DFT results

XeF2 on α-cristobalite SiO2 (101) with 4.9 CH3 groups bonded to Si per square nanometre, coverage 0.61 per nm², reacted: split into XeCH3F (with CH3 from the surface, unbound) and F (on Si), 1 Xe-F bond opened by r²SCAN+rVV10 (remark: not checked against measurements; other products may be lower) → reactive adsorption energy from the gas (negative if exothermic) -2.15 eV
MeCHO adsorbed on Si(100)-(2×1), with one Cl on each dimer atom, coverage 0.85 per nm², reacted: its O on 1 Si, 1 of its C on 1 Si, inserted into a surface bond, and in the surface 1 Si-Si bond opened by HSE06-D3//r²SCAN+rVV10 (remark: not checked against measurements; other products may be lower) → reactive adsorption energy from the gas (negative if exothermic) -1.04 eV
HBr adsorbed on amorphous HfO2 with 6.7 F per nm², coverage 0.84 per nm², reacted: split into Br (on Hf) and H (on O), 1 Br-H bond opened by rev-vdW-DF2//r²SCAN+rVV10 (remark: not checked against measurements; one small patch, and a learned potential made the glass; the surface is metastable, as it has a lower form; other products may be lower) → reactive adsorption energy from the gas (negative if exothermic) -1.19 eV
HBr on a clean germanium (100) surface, p(2×2) reconstruction with asymmetric (buckled) dimers, coverage 0.78 per nm², reacted: split into Br (on Ge) and H (on Ge), 1 Br-H bond opened by ωB97M-V//r²SCAN+rVV10 (remark: the same calculation in r2SCAN+rVV10 missed its lab check) → reactive adsorption energy from the gas (negative if exothermic) -2.23 eV